Simulation summary

the third transition state in the aqueous cleavage of the Ge-O bond of GeCl3-OGeH3 (a cluster model of GeO2) by HF with H3O⁺ (3 further explicit waters, etchant at 1 mol/L, its parts already together, associative path; at this point: Ge-O forms and H transfer) was studied in B3LYP-D4/C-PCM, where its Ge–O(leaving group) distance equals 1.904 Å, its imag. freq. (abs. value) equals 353 cm^-1, its length of the forming Ge–O bond equals 2.972 Å and its angle θ between the incipient bond and the bond to the leaving group (LG) equals 73 deg. Within B3LYP-D4/C-PCM, the first transition state in the aqueous cleavage of the Ge-O bond of GeCl(OH)2-OGeH3 (a cluster model of GeO2) by H2O2 (keeping its O-O bond) (3 further explicit waters, etchant at 1 mol/L, associative path; at this point: Ge-O forms and H transfer) is found to have a Ge–O(leaving group) distance of 1.794 Å, an imag. freq. (abs. value) of 535 cm^-1, a length of the forming Ge–O bond of 2.076 Å and an angle θ between the incipient bond and the bond to the leaving group (LG) of 84 deg. the second intermediate in the aqueous cleavage of the Ge-O bond of GeF3-OSiH3 (a cluster model of SiGe's oxide) by H3PO4 (3 further explicit waters, etchant at 1 mol/L, associative path; at this point: adduct) was studied in B3LYP-D4/C-PCM, where its Ge–O(leaving group) distance equals 1.850 Å. Within B3LYP-D4/C-PCM, the second intermediate in the aqueous cleavage of the Ge-O bond of Ge(OH)2F-OSiH3 (a cluster model of SiGe's oxide) by acid hydrolysis with H3O⁺ (3 further explicit waters, etchant at 1 mol/L, associative path; at this point: adduct) is found to have a Ge–O(leaving group) distance of 2.037 Å. intermediate 2 of the aqueous Ge(OH)3-OGe(OH)3 + H2SO4 reaction (Ge-O bond breaking, cluster model of GeO2) (3 further explicit waters, etchant at 1 mol/L, its parts already together, associative path; at this point: adduct) was studied in B3LYP-D4/C-PCM, where its Ge–O(leaving group) distance equals 1.961 Å. the second transition state in the aqueous cleavage of the Ge-O bond of GeH2(SiH3)-OH (a cluster model of SiGe) by H2O2 (keeping its O-O bond) (3 further explicit waters, etchant at 1 mol/L, associative path; at this point: Ge-O breaks and 2 H transfers) was studied in B3LYP-D4/C-PCM, where its Ge–O(leaving group) distance equals 2.019 Å and its imag. freq. (abs. value) equals 200 cm^-1. the third intermediate in the aqueous cleavage of the Ge-O bond of Ge(OH)3-OGe(OH)3 (a cluster model of GeO2) by H2SO4 (3 further explicit waters, etchant at 1 mol/L, its parts already together, associative path; at this point: adduct) was studied in B3LYP-D4/C-PCM, where its Ge–O(leaving group) distance equals 2.030 Å. Within B3LYP-D4/C-PCM, the third transition state in the aqueous cleavage of the Ge-O bond of Ge(OH)3-OSi(OH)3 (a cluster model of SiGe's oxide) by HF with H3O⁺ (3 further explicit waters, etchant at 1 mol/L, its parts already together, associative path; at this point: Ge-O breaks) is found to have a Ge–O(leaving group) distance of 2.762 Å and an imag. freq. (abs. value) of 45 cm^-1.